Crystal, Case, Functional, Remark, Binding energy Eb of the hafnium 4f7/2 level with respect to the vacuum level of the surface without adsorbates (calibrated to one measured line) [eV]
clean (001)-oriented monoclinic HfO2 surface, "surface Hf atom (bonded to 6 O; 0.9 Å below the adsorbate-free surface's top heavy atom) beside reacted H2O2 (split into HO2 (on Hf) and H (on O)), coverage 0.95 × 10¹⁴ cm⁻²", r2SCAN ΔSCF on r2SCAN+rVV10 geometries, "its lab check passed, but had no case like this; the surface is metastable, as it has a lower form; its calibration, in a metal, may not carry over; other products may be lower; less sure for a transition metal in a compound", 22.16